First-principles data

revPBE run on Ti4HgPbC2 (P-6m2) finished: DOS near E_F (about ±0.2 eV) = 0.392 states/eV per atom